Simulation summary

We ran RPBE on IrAl2 (P4/mmm) and found that its electronic DOS in a window of about ±0.2 eV centered on the Fermi energy is 0.314 states/eV per atom and its average electron speed at the Fermi level is 8.608 10⁵ m/s.